| crystal | space group | method | energy of formation [eV per atom] |
|---|---|---|---|
| DyP | Fm-3m, No. 225 | DFT (PBEsol) | -1.7 |